Calculated properties

| Formula | Symmetry | Functional | Color coordinate L* | a* value | Colour coordinate b* | Colour coordinate C* (CIELAB) |
|---|---|---|---|---|---|---|
| Ba2Sn3Bi2 | C2/m | r²SCAN+rVV10 | 80 | 1 | 0.00 | 1 |